Calculated properties

Boltzmann equation in r2SCAN+rVV10 gives Cu2CdGeTe2Se2 in Fmm2 a ratio of coherence conductivity κ_c to total lattice thermal conductivity κ_L at 300 K (BTE with the r2SCAN functional) of 2.53 % and a mean relative phonon linewidth at 300 K (BTE, r2SCAN) of 2.77 %. r2SCAN+rVV10 predicts that TbS2 in P21/c, monoclinic (gap: HSE06, wavelength: 633, thickness: 500) (remark: 4f levels left out) has a computed E_P at the smallest direct gap of 0.00 eV. HSE predicts that SrMg3SiN4 in Cm, monoclinic has a computed minimum direct energy gap of 3.09 eV, a computed electronic band gap E_g with SOC included of 3.07 eV, a D_calc of 3.61 g cm⁻³ and an E_compound − E_competing phases of 105 meV/atom. As measured, SrMg3SiN4 (I41/a) has a band gap of 3.9 eV. r2SCAN+rVV10 gives Cs5BiO in Immm, orthorhombic a net spin moment of 0.00 μ_B/atom. r²SCAN predicts that SrAl(BO3)F2 in P-62c, hexagonal has a D_calc of 3.99 g cm⁻³, an E_compound − E_competing phases of 33 meV/atom and a cohesive energy per atom of 6.15 eV atom⁻¹. r²SCAN predicts that TiPd5Si in P4/mmm, tetragonal (remark: the magnetic order is undecided) has a maximum on-site magnetic moment of 0.18 μB, a μ_0M of 0.00 T, a magnitude of the spin polarisation P at the Fermi energy of 0.00 % and an energy by which FM order is favored over the best competing order of 0.0 meV per magnetic atom. r²SCAN predicts that Gd3Ir7B2 in R-3m, rhombohedral has a maximum on-site magnetic moment of 7.11 μB, a μ_0M of 1.31 T, a magnitude of the spin polarisation P at the Fermi energy of 2 % and an energy by which FM order is favored over the best competing order of 8 meV per magnetic atom. r2SCAN+rVV10 predicts that orthorhombic SmAlO3 (remark: 4f moments left out) has a net spin moment of 0.00 μ_B/atom. r2SCAN+rVV10 predicts that Mg5SbI4 in I4/m, tetragonal has an E_form of -0.48 eV atom⁻¹. r2SCAN+U gives brannerite-type MgV2O6 in C2/m, monoclinic a compression modulus of 60 GPa. r²SCAN gives Lu2MnSe4 in Fd-3m, cubic a cell volume per atom of 26.5 Å³ per atom. r²SCAN predicts that TiVC2 in R-3m has a lowest principal resistivity ρ_min at 300 K (phonon scattering only) of 25.00 uOhm cm. r2SCAN+rVV10 predicts that Ag2ZnGeTe4 in I-4, tetragonal has a shear modulus of 16 GPa and a Young's modulus of elasticity of 44 GPa. r²SCAN gives the (013) surface of La4O4Se3 in Amm2 a surface energy γ of 0.73 J m⁻². r²SCAN gives SrC2O2N2 in Cc, monoclinic a net spin moment of 0.00 μ_B/atom. r²SCAN gives Li3Cu2Al4 in P-3m1, trigonal a compression modulus of 80 GPa. r²SCAN predicts that NaLaTa2O7 in I-4m2 has a cell volume per atom of 14.7 Å³ per atom. HSE predicts that Na2PdC2 in P-3m1, trigonal has an E_form of -0.02 eV atom⁻¹. r2SCAN+rVV10 gives the NaZn4As3(0001) surface in R-3m, rhombohedral a surface energy γ of 0.58 J m⁻². r2SCAN+rVV10 predicts that ordered CdSe0.2S0.8 in P21, monoclinic has a net spin moment of 0.00 μ_B/atom. r²SCAN predicts that the (10-10) surface of CaAl2P2 in P63/mmc has a surface energy γ of 0.87 J m⁻². r2SCAN+DMFT at 600 K with a fixed double counting gives NbMn in Pm-3m, cubic a relative change in resistivity for a tenfold reduction in the assumed scattering rate of 89 %. GGA-PBEsol gives TiNb3C4 in Cmmm a cell volume per atom of 10.8 Å³ per atom. HSE gives CaMg5Sb4 in P-3m1, trigonal a computed minimum direct energy gap of 1.89 eV.